According to PET-MAD-S 1.6 (machine-learned potential), ordered NbAs0.25P0.75 (Pmm2, No. 25) (ε_biax = -4.5% in the (001) plane) has an energy relative to the unstrained structure of 70.45 meV atom⁻¹ and a mean biaxial stress (tension positive) of -16.45 GPa.